{"formula": "rhombohedral PrCuO3", "sg": "R-3c, #167", "xc": "SOGGA", "computed band gap [eV]": 0.0}
{"formula": "triclinic C10H9IN2O", "sg": "P-1, #2", "xc": "HSE06+D3", "computed band gap [eV]": 4.0}
{"formula": "trigonal Bi2SiN2O2", "sg": "P-3m1, #164", "case": "in the Bi2CN2O2 lattice", "xc": "mTASK", "computed band gap [eV]": 1.2}
{"formula": "monoclinic C5H5FIN", "sg": "P21/m, #11", "case": "under an applied pressure of 4.5 GPa", "xc": "mBJ", "computed band gap [eV]": 2.4}
{"formula": "orthorhombic Ga2BPAs2", "sg": "Imm2, #44", "xc": "WC", "computed band gap [eV]": 0.3}
{"formula": "orthorhombic MnCo4MgAl2", "sg": "Pmmm, #47", "xc": "HSE06", "remark": "doubtful: the cell isn't fully relaxed", "computed band gap [eV]": 0.0}
{"formula": "Cd2Zn3SSe4", "sg": "R3m", "xc": "HSE06", "computed band gap [eV]": 1.8}
{"formula": "Sc3Ni2Ag", "sg": "P4/mmm", "case": "+1.2% biaxial strain in the (100) plane", "xc": "OFR2", "computed band gap [eV]": 0.0}
{"formula": "monoclinic TiMnTe4", "sg": "C2/m, #12", "case": "under an applied pressure of 2 GPa", "xc": "r²SCAN+rVV10", "computed band gap [eV]": 0.0}
{"formula": "monoclinic Si2H2Cl4", "sg": "P21/c, #14", "xc": "GLLB-SC", "computed band gap [eV]": 7.4}
{"formula": "YAu2Al2", "sg": "I4/mmm", "xc": "r2SCAN", "computed band gap [eV]": 0.0}
{"formula": "hexagonal TiNiGe", "sg": "P-62m, #189", "xc": "r2SCAN", "computed band gap [eV]": 0.0}
{"formula": "FePtO4", "sg": "Imm2", "xc": "PBEsol", "computed band gap [eV]": 0.0}
{"formula": "In2Si2O7", "sg": "C2/m", "xc": "MS2", "computed band gap [eV]": 3.3}
{"formula": "trigonal Zn3Ga3Si2TaO14", "sg": "P321, #150", "case": "in the Zn3Al3Si2TaO14 lattice", "xc": "r²SCAN+rVV10", "computed band gap [eV]": 3.6}
{"formula": "NiCu4Al5", "sg": "P3m1", "xc": "PBEsol", "computed band gap [eV]": 0.0}
{"formula": "MAX-phase Ta2GaC", "xc": "BLYP", "computed band gap [eV]": 0.0}
{"formula": "rhombohedral CaMn3SiGe3O12", "sg": "R-3, #148", "case": "in the CaCu3SiGe3O12 lattice", "xc": "LDA+U", "computed band gap [eV]": 2.1}
{"formula": "trigonal Pt2Al3", "sg": "P-3m1, #164", "case": "[11-20] axis strained uniaxially by -1%", "xc": "BLYP", "computed band gap [eV]": 0.0}
{"formula": "Pb4CdTe5", "sg": "I4/mmm", "case": "-1% biaxial strain in the (001) plane", "xc": "HSE06", "computed band gap [eV]": 0.6}
{"formula": "GaAl4As4Sb", "sg": "Imm2", "case": "+0.75% biaxial strain in the (001) plane", "xc": "HSE06", "computed band gap [eV]": 1.6}
{"formula": "rhombohedral CsBrF6", "sg": "R-3m, #166", "xc": "LDA", "computed band gap [eV]": 3.7}
{"formula": "orthorhombic Ga4AlAs2Sb3", "sg": "Imm2, #44", "xc": "SCAN", "computed band gap [eV]": 0.2}
{"formula": "PbSn3TeSe3", "sg": "Amm2", "xc": "WC", "computed band gap [eV]": 0.0}